Simulation summary

SbAsO4, sheet by HSE06@PBE -> electron affinity χ 2.41 eV
Ni2HfTiO6 (nickel hafnium titanium oxide) in No. 146 by PBEsol+U (remark: doubtful: it includes the strain energy of another functional's geometry) -> E_mix (ref. NiTiO3 and NiHfO3, both R-3) 0.585 meV per atom
YSc2AlN4 in Pmmm by DFT-LDA -> cell parameter a 3.113 Å, lattice parameter b 4.559 Å, c-axis lattice parameter 6.248 Å
2H-SnS2 in P-3m1, sheet, 5 layers by PBE+D3(BJ) -> mean nearest-neighbour distance 2.586 Å, distance between the outermost atomic planes 26.22 Å, mean layer spacing 5.813 Å
HgMg3S3Se in P3m1, (11-20) surface, 4.1 Å film by DFT (PBE) -> γ_surf 0.22 J/m2
WMoSe2Te2 in No. 187, neutral Se-on-W antisite, 24-atom cell, from the pure elements by rev-vdW-DF2 -> ΔEf 2.01 eV
InGaAlN3 (indium gallium aluminum nitride) in No. 156, neutral native Al interstitial, 36-atom cell, from the pure elements by SevenNet-l3i5 (machine-learned potential) -> ΔEf 1.27 eV
PdAu2 in I4/mmm, (001) surface, 6.0 Å film by DFT (PBE) -> γ_surf 0.96 J/m2